Calculated properties

Calculations on hexagonal Ge2Sb2Te5 (P-3m1) (+2% uniaxial strain along [1-100], other dimensions held) with rev-vdW-DF2 yield a ⟨d$_{NN}$⟩ of 3.008 Å, a shortest Ge–neighbor distance in the first coordination shell of 2.994 Å and a longest Ge–neighbour distance in the first coordination sphere of 3.041 Å. With r²SCAN+rVV10, we obtain for rhombohedral Ge$_2$C$_3$ (No. 160) (constrained to the Si$_2$C$_3$ lattice) a ⟨d$_{NN}$⟩ of 1.738 Å and a d$_{avg}$ (Ge site to first-shell neighbours) of 1.949 Å. With GGA-PBE, we obtain for tetragonal KInF$_4$ (No. 140) (remark: doubtful) a ⟨d$_{NN}$⟩ of 2.228 Å and a ⟨d$_{NN}$⟩ (In site, 4-fold coordination) of 2.139 Å. Calculations on a sheet of InS (uniaxial ΔL/L$_0$ = +0.75% along the in-plane direction orthogonal to a shortest lattice vector) with GGA-PBEsol yield a ⟨d$_{NN}$⟩ of 2.515 Å, a distance between the outermost atomic planes of 5.144 Å, a shortest In–neighbor distance in the first coordination shell of 2.515 Å, a longest In–neighbour distance in the first coordination sphere of 2.770 Å and a transverse in-plane strain ε$_{trans}$ of -0.219 %. With GGA-PBEsol, we obtain for trigonal CaCd$_2$As$_2$ (No. 164) (constrained to the CaCd$_2$Sb$_2$ lattice) a ⟨d$_{NN}$⟩ of 2.908 Å and a ⟨d$_{NN}$⟩ (As site, 7-fold coordination) of 3.019 Å. With GGA-PBEsol, we obtain for trigonal Li$_2$CuN (No. 156) (+4.5% strain along [11$\bar{2}$0], no Poisson relaxation) a ⟨d$_{NN}$⟩ of 1.978 Å, a shortest Li–neighbor distance in the first coordination shell of 1.898 Å and a longest Li–neighbour distance in the first coordination sphere of 2.556 Å. With GGA-PBEsol, we obtain for orthorhombic SiO$_2$ (No. 33) (+3.6% strain along [001], no Poisson relaxation) a ⟨d$_{NN}$⟩ of 1.630 Å, a shortest O–neighbor distance in the first coordination shell of 1.629 Å and a longest O–neighbour distance in the first coordination sphere of 1.632 Å. Calculations on orthorhombic ordered Ga$_{0.5}$Al$_{0.5}$P (No. 31) (+3% biaxial strain in (001), no Poisson relaxation) with GGA-PBEsol yield a ⟨d$_{NN}$⟩ of 2.406 Å, a shortest Al–neighbor distance in the first coordination shell of 2.410 Å and a longest Al–neighbour distance in the first coordination sphere of 2.415 Å. Calculations on Ga2PSb (P-4m2) (+2.4% biaxial strain in the (001) plane, other dimensions held) with GGA-PBE yield a ⟨d$_{NN}$⟩ of 2.538 Å, a shortest Sb–neighbor distance in the first coordination shell of 2.668 Å and a longest Sb–neighbour distance in the first coordination sphere of 2.668 Å. With GGA-PBEsol, we obtain for CsCl-type LiAu (remark: doubtful) a ⟨d$_{NN}$⟩ of 2.673 Å and a ⟨d$_{NN}$⟩ (Au site, 8-fold coordination) of 2.673 Å. Calculations on trigonal PbZn$_2$S$_2$Se (No. 156) (constrained to the HgZn$_2$S$_2$Se lattice) with GGA-PBE yield a ⟨d$_{NN}$⟩ of 2.463 Å and a ⟨d$_{NN}$⟩ (Pb site, 4-fold coordination) of 2.818 Å. Calculations on orthorhombic ScB$_5$N$_6$ (No. 38) (constrained to the AlB$_5$N$_6$ lattice) with PBE+D3(BJ) yield a ⟨d$_{NN}$⟩ of 1.466 Å and a ⟨d$_{NN}$⟩ (Sc site, 3-fold coordination) of 1.799 Å.